First-principles data

With r2SCAN, we obtain for TaWCo6 [P4/mmm] a lattice constant a of 3.580 Å and a c-axis length of 7.166 Å. With PBE, we obtain for HgZn5S3Se3 [P3m1] a lattice constant a of 4.013 Å and a c-axis length of 19.75 Å.